Computed values

[MACE-MPA-0 (machine-learned potential)] Hf2TaZr3GaBi2 [Amm2]: v_t (polycrystal) = 2.152 km s⁻¹, Debye temperature from elastic constants = 255.9 K
[DFT (PBEsol)] NiPdIr₄Si₄ [C2/m]: electronic density of states near the Fermi level (within about 0.4 eV) = 0.439 states/eV per atom, VRH shear modulus G = 53.65 GPa, Young's modulus E in the Hill approximation = 149.3 GPa, Γ-point frequency of the computational cell's topmost phonon branch = 431.0 cm^-1, ΔE_mix vs. P-3m1 NiIr₂Si₂ and P-3m1 PdIr₂Si₂ = 6.141 meV per atom, Poisson's ratio (Hill) = 0.392
[DFT (PBEsol)] FeIr₂Rh [I-4m2], (100) slab, 7.5 Å film: surface formation energy = 3.03 J/m^2
[hybrid DFT (HSE06)] CdHg₄SeTe₄ [Imm2], (010) slab, 6.8 Å film: calculated minimum direct energy gap = 1.174 eV
[rMS-RPBEl] Sn₃SeTe₂ [P-3m1], point defect As_{Se}, 1 in 4 (remark: doubtful: it includes the strain energy of another functional's geometry): substitution energy E_sub = 0.59 eV
[PET-MAD-S 1.6 (machine-learned potential)] Mg₈Pt₄Pd₂ZnIn [P2/m]: VRH shear modulus G = 27.50 GPa, Young's modulus E in the Hill approximation = 74.98 GPa, Γ-point frequency of the computational cell's topmost phonon branch = 313.7 cm^-1, ΔE_mix vs. R-3m Mg₄Pt₂PdIn and R-3m Mg₄Pt₂PdZn = 1.454 meV per atom, Poisson's ratio (Hill) = 0.363, polycrystalline longitudinal sound velocity = 3.834 km s⁻¹
[DFT (LDA)] MgHgSeTe [Pmm2], neutral point defect Vac_{Hg}, 32-atom cell, from the pure elements (remark: doubtful: it includes the strain energy of another functional's geometry): defect formation enthalpy ΔH_f = 2.42 eV
[hybrid DFT (HSE06)] CaAg2GeS4 [I222]: lattice parameter a = 6.800 Å, unit cell dimension b = 7.358 Å, c-axis length = 7.143 Å, volumetric mass density = 4.244 g/cc, average nearest-neighbour interatomic distance = 2.367 Å, mean bond length at the Ca site for 8-fold coordination = 3.182 Å
[DFT (r2SCAN)] BaIrGa₆ [P4/mmm], neutral point defect Ga_{Ir}, 32-atom cell: average nearest-neighbor outward relaxation at the defect site = 0.117 Å, maximum atomic displacement in the host lattice = 0.117 Å
[TASK] NiSe₂O₅ (nickel diselenite) [C2/c], neutral point defect Vac_{O} (site 1 of 3), 32-atom cell: total spin moment per cell = 0.004 μB, max. atomic spin moment m_s = 1.736 μB
[PBEsol+SOC] Mg₂Cd₃S₄Se [R3m], point defect Mn_{Cd} (site 3 of 3), 16.7% Mn: total spin moment per cell = 4.999 μB, max. atomic spin moment m_s = 4.332 μB, largest single-atom μ_orb (magnitude) = 0.002 μB
[DFT (LDA)] Cu₂RhSe₄ [P2/m]: electronic density of states near the Fermi level (within about 0.4 eV) = 0.438 states/eV per atom
[DFT (PBEsol)] Ag₄CdHgBr₈ [Amm2]: conduction-band effective mass = 0.26 m₀
[DFT (r2SCAN)] MoRuCoAl9 [P1], neutral Mo-on-Al antisite (site 3 of 5), 36-atom cell: electronic density of states near the Fermi level (within about 0.4 eV) = 0.307 states/eV per atom, spin polarization around the Fermi energy = -16.85 %, total spin moment per cell = 3.678 μB, max. atomic spin moment m_s = 1.320 μB
[r2SCAN+rVV10] RuCu4Al5 [Cm], neutral H interstitial, 30-atom cell: electronic density of states near the Fermi level (within about 0.4 eV) = 0.285 states/eV per atom
[DFT (r2SCAN)] CaZrCu₂ [P4/mmm], point defect Sc_{Zr}, 1 in 8: electronic density of states near the Fermi level (within about 0.4 eV) = 0.736 states/eV per atom
[PET-OMat-S (machine-learned potential)] ZrIrAs [P31m], Ge substituting for As (next to 3 Ir and 6 Zr), 1 in 9: substitution energy E_sub = 0.00 eV
[DFT (PBEsol)] RuNi₂Cu₂Al₅, thin film exposing the (110) face, about 8 Å thick (on the ordered crystal's own axes), with Pt for the outermost Al: electronic density of states near the Fermi level (within about 0.2 eV) = 0.640 states/eV per atom
[DFT (PBEsol)] Cs₂PdTe₂ [Pbam]: bulk modulus K = 23 GPa
[hybrid DFT (HSE06)] ZrTiAu₆ [C2/m], neutral point defect Vac_{Zr}, 32-atom cell, from the pure elements (remark: doubtful: it includes the strain energy of another functional's geometry): defect formation enthalpy ΔH_f = 2.73 eV
[DFT (PBEsol)] Zr₂Ag₃ [I4/mmm], (110) slab, 7.1 Å film: work function Φ = 4.06 eV
[DFT (r2SCAN)] Sc₆NbO₁₂ [R-3], neutral point defect Oᵢ, 38-atom cell: maximum atomic displacement in the host lattice = 0.888 Å
[DFT (r2SCAN)] Au5Zn4Ge [P4/mmm]: electronic density of states near the Fermi level (within about 0.4 eV) = 0.238 states/eV per atom
[rMS-RPBEl] CaMgBi, thin film exposing the (100) face, about 9 Å thick (on the ordered crystal's own axes), with Ba for the outermost Ca: electronic density of states near the Fermi level (within about 0.2 eV) = 0.467 states/eV per atom